BLYP gives tetragonal Y₄RuCo (space group I422, no. 97) a cell volume per atom of 24.9 Å3/atom.
r²SCAN gives Cs2ThBr5I (space group I4mm) a cell volume per atom of 42.3 Å3/atom.